DFT results

formula & system & functional & remark & result \\
\hline
gaseous TiCl2(OMe)2⁺ & doublet, cation of: dichlorodimethoxotitanium & ωB97X-D3(BJ) & - & lowest Hirshfeld spin population on one methoxo ligand 0.04; highest Hirshfeld spin population on one methoxo ligand 0.95 \\
hydroxylated m-HfO2(-111) with terminal and bridging OH coverages of 2.3 and 2.3 nm⁻² & N atom (in C9H17HfN2; bonded to 2 C and Hf, and to Hf of the surface; one of 2 alike) of the adsorbed product of the step O-H* + HfCp(NMe2)3 → O-Hf(C5H5)(NMe2)2* + HNMe2, coverage 0.76 per nm² & HSE06 ΔSCF on r²SCAN+rVV10 geometries & not checked against measurements; the product may have lower forms & core-level N 1s binding-energy shift (relative to N bonded to 2 C and Hf in gaseous HfCp(NMe2)3) 0.18 eV \\
gas-phase dissociative ionization e⁻ + ZnH(iPr) → Zn(iPr)⁺ + H + 2 e⁻ & - & CCSD(T)//ωB97X-D3(BJ) & not checked against measurements & thermochemical threshold energy at 0 K 10.03 eV \\
4H-carborundum & substitutional tungsten on the carbon site, 4H polytype, hexagonal (h) C site, neutral, W relaxed off the site, like an interstitial beside a vacancy, 1e20 defects/cm³, averaged over directions & r²SCAN + T-matrix and Boltzmann transport & this method missed its lab check & reduction of the lattice thermal conductivity at 300 K 76 %; added thermal resistivity at 300 K 7.6 m K/kW \\
nitrogen incorporated in place of oxygen in an amorphous oxide of In, Ga and Zn in the atomic ratio 3:1:2 & mean over sites, Fermi level at the conduction band minimum, against ½N2 and ½O2 & DD-PBE0 & a learned potential made the glass; not checked against measurements, and a related check on crystals missed; a single hole may be bound too weakly & formation energy (charge 0) 4.69 eV \\
IrO3 adsorbed on Ir(111) & - & rev-vdW-DF2 & - & shortest bond from adsorbate Ir to surface Ir 2.57 Å; shortest bond from adsorbate O to surface Ir 1.99 Å; longest Ir-O bond length within the adsorbate 1.86 Å \\
free-standing 2H-WSe2 monolayer containing Ru_W beside V_Se & - & rev-vdW-DF2 & not checked against measurements & formation energy when neutral (from hcp Ru, bcc W and solid Se) 3.46 eV \\
gaseous SeCl(NHMe)⁻ & doublet, in loosely held pieces, anion of: chloro(methylamido)selenium & ωB97X-D3(BJ) & - & Hirshfeld charge on the Se atom -0.19 e; Hirshfeld charge on the Cl atom -0.75 e; Hirshfeld spin population on the Se atom 0.59; Hirshfeld spin population on the Cl atom 0.00 \\
gas-phase ligand exchange Ru(CH3)Cp(CO)2 + BH3 → RuHCp(CO)2 + BH2CH3 & - & ωB97M-V//ωB97X-D3(BJ) & not checked against measurements & activation enthalpy at 298 K (from separated reactants, singlet path) 74.7 kJ/mol \\
an extra Ir atom in fluorosilicate glass (SiOF) with 7% F & charge +3, Fermi level at mid-gap, mean over cells' lowest sites & r²SCAN+rVV10 on r²SCAN geometries & not checked against measurements; the glass is a bond-switching model & solution energy (against bulk Ir) 12.07 eV; solution energy (against a free Ir atom) 4.49 eV \\
gas-phase electron-impact dissociative ionization SiCl3(OCH2CF3) + e⁻ → Cl⁺ + SiCl2(OCH2CF3) + 2e⁻ & - & B2GP-PLYP-D3(BJ)//ωB97X-D3(BJ) & not checked against measurements & thermochemical threshold energy at 0 K 17.60 eV \\
gaseous As(OiPr)3 & - & PBE0-D3(BJ) & - & dipole moment 1.70 D; HOMO energy -7.35 eV; calculated HOMO-LUMO gap 7.13 eV; zero-point energy 775.7 kJ/mol; standard entropy at 298 K 565 J/(mol K); harmonic wavenumber of the strongest infrared band 1142 cm-1 \\